Calculated properties

With HSE06, we obtain for MnHPO3 in P2_1/c, No. 14 a maximum absolute local magnetic moment on Mn (atomic-sphere integration) of 4.21 μ_B.
With r2SCAN, we obtain for intermetallic MgZn3Al in P2_1/m, No. 11 a ρ × λ (worst axis) of 14.1 ×10⁻¹⁶ Ω m².
Calculations on BaNiSbH2 in P6_3/mmc, No. 194 with r2SCAN yield a Ba 5p PDOS per atom integrated over occupied states of 6.0, a mean energy of the filled barium 5p states measured from the Fermi level of -13.07 eV, a Ni 3d PDOS per atom integrated over occupied states of 8.9, a mean energy of the filled nickel 3d states measured from the Fermi level of -2.05 eV, a Sb 5s PDOS per atom integrated over occupied states of 1.8 and a mean energy of the filled antimony 5s states measured from the Fermi level of -9.09 eV.
With r2SCAN, we obtain for intermetallic Ti2FeIr9 in P4/mmm, No. 123 a Ti-site Vzz of -0.25 ×10²¹ V/m², a quadrupole asymmetry parameter for titanium of 0.00, a modulus of the titanium nuclear quadrupole coupling e²Qq/h of 1.47 MHz, a highest zero-field quadrupole resonance frequency of the Ti nuclei of 0.314 MHz, a Fe-site Vzz of 0.13 ×10²¹ V/m² and a quadrupole asymmetry parameter for iron of 0.00.
Calculations on Ag3Sn in Imm2 with r2SCAN yield a real dielectric function ε1(633 nm) of -21 and an ε″(633 nm) of 20.
Calculations on NH4Au(SCN)2 in C2/c, No. 15 with r2SCAN+rVV10 shifted to the HSE06 gap yield a threshold energy for direct absorption of 1 per micrometer of 3.51 eV, a theoretical absorption onset energy minus bandgap of 0.00 eV, a threshold energy for direct absorption of 10 per micrometer of 3.62 eV, a direct-transition absorption coefficient α(589 nm) of 0.00 per μm and a photovoltaic efficiency limit of a 0.5 μm film from direct optical transitions of 1.2 %.
With r2SCAN, we obtain for the cadmium uranium osmium oxide Cd2UOsO8 in Cmmm, No. 65 an average QTAIM atomic volume of Cd of 13.9 Å³, an average QTAIM atomic volume of U of 14.7 Å³, an average QTAIM atomic volume of Os of 10.5 Å³ and an average QTAIM atomic volume of O of 13.5 Å³.
Calculations on Re3P4 in C2/m with r2SCAN yield a minimum rhenium–phosphorus bond distance d_min of 2.38 Å.